Computed values

According to PBEsol, Pd2Pt6Si [Immm] has a density of states within about 0.2 eV of the Fermi level of 1.020 states/eV per atom.
According to HSE12s+SOC, PdNiIn4 [P4/mmm, #123] has a theoretical band gap of 0.00 eV.
According to PBEsol, BaScAgTe3 [Cmcm, #63] has an elastic Debye temperature of 203.4 K.
According to rVV10, C4H9N7 [P21/m, #11] (6 GPa) has a theoretical smallest direct gap of 4.167 eV.
According to PBEsol, Ti5Nb [Amm2] (-1% uniaxial strain along [001]) has a density of states within about 0.2 eV of the Fermi level of 1.388 states/eV per atom, an energy relative to the unstrained cell of 0.766 meV/atom and a uniaxial stress, positive in tension of -0.956 GPa.
At the r2SCAN level, ordered ZnSnP1.5Sb0.5 [C2, #5] shows a lattice constant a of 13.00 Å, a lattice constant b of 5.811 Å, a lattice constant c of 5.819 Å, a density of 4.921 g/cm³, a mean distance to the nearest neighbour of 2.449 Å and a β of the conventional cell of 116.5 °.
At the PBEsol level, Pb3Ge5Se2Te6 [Cm] (-0.5% uniaxial strain along [100]) (remark: doubtful: the gap is so narrow that the bands may be inverted) shows an electron effective mass of 0.19 electron masses.
According to MACE-MPA-0 (machine-learned potential), Ca4MgSe5 [R-3m, #166] (remark: without LO-TO splitting) has a highest zone-center phonon of 278 cm⁻¹.